We ran HSEsol on the SrMgAl4 (10-10) surface in No. 191 (12.0 Å slab) (remark: doubtful) and found that its density of states within about 0.2 eV of the Fermi energy is 0.311 states/eV per atom.
When the SrRuSb2 (100) surface in No. 129 (6.5 Å slab) is calculated with r2SCAN (remark: doubtful), the density of states within about 0.2 eV of the Fermi energy is 0.581 states/eV per atom.
When ZrTa2Si2 in No. 127 is calculated with r2SCAN, the density of states within about 0.2 eV of the Fermi energy is 0.208 states/eV per atom.
We ran LDA on Fe5As in No. 65 and found that its density of states within about 0.2 eV of the Fermi energy is 0.888 states/eV per atom, its electron spin polarization in an energy window around E_F is 10.74 % and its maximum site-projected spin moment is 2.309 μB.